At the HSE level, the neutral carbon interstitial in Cu2Ni3Ge2 in R-3m (28-site supercell) shows a D(E) averaged from about 0.4 eV below to about 0.4 eV above EF of 0.276 states/eV per atom. According to MACE-MPA-0+D3(BJ) (machine-learned potential), Zr2TiPtS8 in P2/m has a Voigt–Reuss–Hill shear modulus of 23.11 GPa, an aggregate Young's modulus Y (VRH) of 57.98 GPa and an isotropic Poisson ratio (VRH) of 0.255. At the GGA-PBEsol level, Mo3Ru2Ni(11-20) surface in P-6m2 (8.2 Å slab) shows a γ_surf of 2.90 J m-2. According to GGA-PBEsol, Zr5Ru4Ni in P4/mmm has a volume per atom of 16.7 Å3/atom. According to r²SCAN, a neutral magnesium antisite on the chromium site in MgCr2Te4 in Fd-3m (28-site supercell) has an average displacement of first-nearest-neighbor atoms away from the defect site of 0.120 Å and a maximum host-atom displacement Δr_max of 0.145 Å. At the r²SCAN level, nitrogen incorporated on the oxygen sublattice (next to 6 Ba) in Ba3NiO4 in R-3c (1 in every 16 substituted) (remark: doubtful) shows a calculated energy gap between occupied and unoccupied states of 0.805 eV. According to GGA-PBEsol, Fr2WOCl5(100) surface in I4mm (7.1 Å slab) has a calculated band gap of 0.00 eV. According to LDA, a substitutional niobium dopant in 2H-Si (1 in every 36 substituted) has a net spin magnetisation per cell of 1 μB and a maximum atom-resolved spin moment of 0.510 μB. At the BEEF-vdW level, a neutral gallium antisite on the palladium site (9-fold site) in Y3Pd4Ga4 in C2/m (33 atoms per supercell, pure elements as reference) (remark: doubtful: it includes the strain energy of another functional's geometry) shows a defect formation energy of 0.56 eV. At the r2SCAN+SOC level, a neutral carbon vacancy (site 6 of 6) in W3MoSi2C6 in P3m1 (48-site supercell) shows a D(E) averaged from about 0.4 eV below to about 0.4 eV above EF of 0.419 states/eV per atom. At the HISS level, CdAs2(001) surface in P4_12_12 (5.1 Å slab) shows a calculated band gap of 2.02 eV. When bulk CdAs2 (tetragonal, I4122) is measured, the band gap is 1.0 eV. According to HSE, CoRh3As4S4 in R3 has a median ħω of optical transitions of 4.491 eV and an E_mix (ref. RhAsS and CoAsS, both P213) of 9.514 meV atom⁻¹.